Simulation summary

## tetragonal TaAl$_3$ in I4/mmm, No. 139, D0₂₂ lattice at a fixed pressure of 8 GPa, sheared on the (001) plane along [010], other stress components relaxed, stress and strain referenced to the compressed state
r2SCAN results
remark: past the first instability in r2SCAN
minimum phonon frequency over q-points commensurate with a small supercell at a shear strain of 24.5% (excluding acoustic modes at Γ, imaginary given as negative): -1.62 THz